Calculations on Si DB with N_2O backbonding near the Si2N2O/Si(001) interface (3.5 Å into the amorphous Si2N2O from interface 1, total charge 0, reaction: Si• + HCl → Si-Cl + H) with HISS + transition-state theory with a kT/h prefactor (remark: one path at one site in one model; an end point may not be fully relaxed; more than one step, with one saddle converged; the products have a lower arrangement; not checked against measurements) yield a common logarithm of the zero-point-corrected back-reaction rate in s⁻¹ at 125 °C of 10.7 and a common logarithm of the zero-point-corrected back-reaction rate in s⁻¹ at 400 °C of 11.8. With HSE06 + transition-state theory with a kT/h prefactor, we obtain for a C dangling bond back-bonded to three Si atoms near the Al2O3/4H-SiC(0001) interface (0.9 Å into the 4H-SiC from interface 2, the C face, (000-1), of 4H-SiC against Al2O3, total charge +1, reaction: among the atoms of C-H + H in a bond of the channel, a step that breaks C-Si, C-H and Al-H and forms C-H and C-Al) (remark: one path at one site in one model; a more direct path may be much lower; the products have a lower arrangement; this method missed its lab check) a common logarithm of the zero-point-corrected back-reaction rate in s⁻¹ at 125 °C of 7.5 and a common logarithm of the zero-point-corrected back-reaction rate in s⁻¹ at 400 °C of 9.9. With RPBE + transition-state theory with a kT/h prefactor, we obtain for Si DB with N_2O backbonding near the Si4O5N2/Si(001) interface (1.9 Å into the amorphous Si4O5N2 from interface 1, total charge 0, reaction: Si• + H2O → Si-OH + H) (remark: one path at one site in one model; an end point may not be fully relaxed; more than one step, with one saddle converged; not checked against measurements) a common logarithm of the zero-point-corrected back-reaction rate in s⁻¹ at 125 °C of 6.2 and a common logarithm of the zero-point-corrected back-reaction rate in s⁻¹ at 400 °C of 9.1. With r²SCAN + transition-state theory with a kT/h prefactor, we obtain for a dangling bond on an N atom bonded to two Si, near the Si3N4–Si(001) interface (3.0 Å into the amorphous Si3N4 from interface 1, total charge 0, reaction: N• + H2 → N-H + H) (remark: one path at one site in one model; the released atom ends up bonded, not free; an end point may not be fully relaxed; not checked against measurements) a common logarithm of the zero-point-corrected back-reaction rate in s⁻¹ at 125 °C of 1.7 and a common logarithm of the zero-point-corrected back-reaction rate in s⁻¹ at 400 °C of 6.5. With RPBE + transition-state theory with a kT/h prefactor, we obtain for a Ge dangling bond with two Ge and one Si back-bond near the SiO2/Si0.25Ge0.75(001) interface, the Si0.25Ge0.75 relaxed (0.5 Å into the Si0.25Ge0.75 from interface 2, total charge 0, reaction: Ge• + H2 → Ge-H + H) (remark: one path at one site in one model; the released atom ends up bonded, not free; the same calculation in HSE06 missed its lab check) a common logarithm of the zero-point-corrected back-reaction rate in s⁻¹ at 125 °C of 4.4 and a common logarithm of the zero-point-corrected back-reaction rate in s⁻¹ at 400 °C of 8.1. With HSE06 + transition-state theory with a kT/h prefactor, we obtain for an interfacial Si dangling bond with two Si and one O neighbours at SiO2 on Si0.75Ge0.25(001) coherently strained to Si (0.7 Å into the Si0.75Ge0.25 from interface 2, total charge 0, reaction: Si• + H2O → Si-OH + H) (remark: one path at one site in one model; the released atom ends up bonded, not free; an end point may not be fully relaxed; more than one step, with one saddle converged; not checked against measurements) a common logarithm of the zero-point-corrected back-reaction rate in s⁻¹ at 125 °C of -1.2 and a common logarithm of the zero-point-corrected back-reaction rate in s⁻¹ at 400 °C of 4.8. Calculations on dangling bond on a silicon atom with two Si and one O nearest neighbors, in the vicinity of the Al2O3/Si(001) interface (0.6 Å into the Si from interface 1, the upper (001) face of Si against Al2O3, total charge 0, reaction: Si• + H2O → Si-OH + H) with RPBE + transition-state theory with a kT/h prefactor (remark: one path at one site in one model; the released atom ends up bonded, not free; an end point may not be fully relaxed; more than one step, with one saddle converged; not checked against measurements) yield a common logarithm of the zero-point-corrected back-reaction rate in s⁻¹ at 125 °C of 7.1 and a common logarithm of the zero-point-corrected back-reaction rate in s⁻¹ at 400 °C of 9.7. With r²SCAN + transition-state theory with a kT/h prefactor, we obtain for non-defect Si-O bond near the interface of a-InGaZnO4 covered by a-SiO2 (0.1 Å into the amorphous InGaZnO4 from interface 2, total charge 0, reaction: Si-O + H2O → Si-OH + H-O) (remark: one path at one site in one model; the products have a lower arrangement; not checked against measurements) a common logarithm of the zero-point-corrected back-reaction rate in s⁻¹ at 125 °C of 1.0 and a common logarithm of the zero-point-corrected back-reaction rate in s⁻¹ at 400 °C of 6.1.